DFT (r2SCAN) gives AlMoPd₆ (P4/mmm) a lattice constant a of 3.888 Å and a lattice constant c of 7.792 Å.